Computed values

HSE06-D3(BJ)//r2SCAN+rVV10 gives the reaction O-H* + HfCp(NMe2)3 → O-Hf(C5H5)(NMe2)2* + HNMe2 (HfCp(NMe2)3 = (cyclopentadienyl)tris(dimethylamido)hafnium) at a full inhibitor layer of 1-hexyne (bound by BuCCH + OH* → C6H9* + H2O; 5.0 per nm²), less one molecule per cell, on a-HfO2 (6.7 OH/nm²) (1.19 nm² surface unit cell) (remark: not checked against measurements; from a constrained structure, not a true saddle; one patch of a glass that a learned potential made) an E_TS relative to the separated reactants of 2.86 eV, an energy barrier with respect to the adsorbed state of 3.69 eV and an inhibitor-induced shift in transition-state energy (inhibited minus uninhibited surface, each at its best site) of 4.61 eV.